compound; system; method; remark; result
substitutional O at the N site in an amorphous HfO2 stack between TiN(111) electrodes with 5.2 extra O/nm²; 1.1 Å deep in the electrode from interface 1, site with 6 Ti nearest neighbours, areal density 8.6×10¹³ cm⁻²; HSE06; "one site in one model; run without spin; not checked against measurements"; defect formation energy, EF set by the metal electrode, μ from the total energies of the O2 and N2 molecules -1.17 eV
TiN(001)/m-ZrO2(010)/TiN(001) stack with an interstitial H; in the electrode, 3.6 Å from interface 2, 9.2×10¹³ cm⁻²; LAK; "one site in one model; not checked against measurements"; formation energy at the Fermi energy of the electrode, using the H2 molecule as the chemical potential reference 2.37 eV
H on O's site in a stack of amorphous Al2O3 between Mo(110) electrodes; distance to the outermost electrode plane 8.8 Å, interface 1, in am-Al2O3, coordination 3 Al, sheet density 8.9×10¹³ cm⁻²; HSE06; "one site in one model; the defect moves or rebonds away from this site; includes a wider rearrangement of the stack; a lone defect's would differ; not checked against measurements"; defect formation energy, EF set by the metal electrode, μ from the total energies of the H2 and O2 molecules 4.08 eV
substitutional Ti_Zr in a TiN(111)/o-Hf0.5Zr0.5O2/TiN(111) stack; 2.8 Å off the electrode's outermost plane at interface 1, site: 6 O, 6.3×10¹³ per cm²; r2SCAN; "one site in one model; includes another atom's leaving its site; far spins add noise; not checked against measurements"; formation energy at the electrode's Fermi level (against hcp Ti and hcp Zr) 0.49 eV
substitutional N on the O site in a W(110)/monoclinic HfO2(010)/W(110) stack with 5.6 excess O atoms per nm²; distance to the outermost electrode plane 1.7 Å, interface 1, neighbours: 2 Hf, 2 W, sheet density 9.4×10¹³ cm⁻²; LAK; "one site in one model; not checked against measurements"; defect formation energy, EF set by the metal electrode, μ from the total energies of the N2 and O2 molecules 2.63 eV